When Ge-Ge bond cleavage in Ge(GeH3)3-GeH3 (a cluster model of germanium) by NH2O⁻ in aqueous solution (direct reaction in 1 M etchant without forming an adduct, 3 extra explicit solvent waters) is calculated with LC-ωPBE-D3(BJ)/SMD//B3LYP-D4 (remark: this method missed its lab check; ωB97M-V's barriers for Ge and SiGe are far above those from measured etch rates), the Gibbs free energy of activation ΔG‡ at 25 °C for the greatest climb from the reactants or any previously reached minimum is 142.2 kJ mol⁻¹ and the decadic logarithm of the Eyring–Polanyi rate per bond in s⁻¹ at 25 °C with etchant at 1 mol dm⁻³ is -12.1.

When the aqueous oxidation of the Ge-Ge bond of Ge(OGeH3)(GeH3)2-GeH3 (a cluster model of germanium under its native oxide) by H2O2 (3 further explicit waters, etchant at 1 mol/L, one-step oxidation) is calculated with PBE0-D3(BJ)/SMD//B3LYP-D4 (remark: this method missed its lab check; ωB97M-V's barriers for Ge and SiGe are far above those from measured etch rates), the Gibbs free energy of activation ΔG‡ at 25 °C for the greatest climb from the reactants or any previously reached minimum is 141.1 kJ mol⁻¹ and the decadic logarithm of the Eyring–Polanyi rate per bond in s⁻¹ at 25 °C with etchant at 1 mol dm⁻³ is -11.9.

When H3PO4-promoted cleavage of the Si-O bond of SiF3-OPO(OH)2 by water in aqueous solution (cluster model of phosphosilicate glass) (3 extra explicit H2O, [etchant] = 1 M, associative pathway) is calculated with ωB97M-V/C-PCM//B3LYP-D4 (remark: this method missed its lab check), the activation free energy at 25 °C (largest rise from the reactants or any earlier minimum, on or off the pathway) is 59.0 kJ mol⁻¹ and the decadic logarithm of the Eyring–Polanyi rate per bond in s⁻¹ at 25 °C with etchant at 1 mol dm⁻³ is 2.5.

We ran ωB97M-V/C-PCM//B3LYP-D4 on the aqueous cleavage of the Ge-Ge bond of GeH-Ge at a corner of a ten-atom cage cut from germanium and capped with H, as on a (111) face (a cluster model of germanium) by water (direct reaction in pure water with 3 more waters included explicitly, no intermediate adduct) (remark: this method missed its lab check; rough, as its top isn't a saddle; ωB97M-V's barriers for Ge and SiGe are far above those from measured etch rates) and found that its Gibbs free energy of activation ΔG‡ at 25 °C for the greatest climb from the reactants or any previously reached minimum is 179.5 kJ mol⁻¹ and its per-bond log10 TST rate (rate in s⁻¹) in water alone at T = 25 °C is -18.7.

We ran ωB97M-V/SMD//B3LYP-D4 on the aqueous oxidation of the Si-Ge bond of Si(OH)3-GeH3 (a cluster model of SiGe) by H2O2 with HCl (3 further explicit waters, etchant at 1 mol/L, its parts already together, multistep oxidation) (remark: this method missed its lab check; ωB97M-V's barriers for Ge and SiGe are far above those from measured etch rates) and found that its Gibbs free energy of activation ΔG‡ at 25 °C for the greatest climb from the reactants or any previously reached minimum is 94.3 kJ mol⁻¹ and its base-10 logarithm of the per-bond Eyring rate in s⁻¹ at 25 °C and a pre-associated etchant concentration of 1 mol L⁻¹ is -3.7.

When Al–O bond cleavage in AlCl2(H2O)-OAl(OH)2(H2O) (a cluster model of Al2O3) by F⁻ in aqueous solution (plus 3 explicit H2O, etchant conc. 1 M, route beginning with attachment of the incoming group to the metal) is calculated with PBE0-D3(BJ)/SMD//B3LYP-D4 (remark: this method missed its lab check; the metal has fewer neighbors than in many solids, so may react far more easily than its film; the metal may hold too few waters; ωB97M-V's barriers on metals are below measured ones; forms with a further bridge, which can be much lower, were left out), the Gibbs free energy of activation ΔG‡ at 25 °C for the greatest climb from the reactants or any previously reached minimum is 39.2 kJ mol⁻¹ and the decadic logarithm of the Eyring–Polanyi rate per bond in s⁻¹ at 25 °C with etchant at 1 mol dm⁻³ is 5.9.

We ran ωB97M-V/SMD//B3LYP-D4 on the aqueous cleavage of the Si-Ge bond of SiH(GeH3)2-GeH3 (a cluster model of SiGe) by water (helped by NH3) (3 further explicit waters, etchant at 1 mol/L, an alternative to the lowest path found, associative path) (remark: this method missed its lab check; rough, as a constrained structure stands in for a saddle; a structure keeps a stray imaginary mode; ωB97M-V's barriers for Ge and SiGe are far above those from measured etch rates) and found that its Gibbs free energy of activation ΔG‡ at 25 °C for the greatest climb from the reactants or any previously reached minimum is 84.3 kJ mol⁻¹.

When the breaking of the silicon-silicon bond in SiH2(SiH3)-SiH3 (a molecular model of silicon) by the HF2⁻ ion in water (1 M etchant, 6 more waters treated explicitly, direct channel with no intermediate adduct, distinct from the lowest-lying path found) is calculated with LC-ωPBE-D3(BJ)/SMD//B3LYP-D4 (remark: this method missed its lab check; rough, as a constrained structure stands in for a saddle), the Gibbs free energy of activation ΔG‡ at 25 °C for the greatest climb from the reactants or any previously reached minimum is 128.3 kJ mol⁻¹.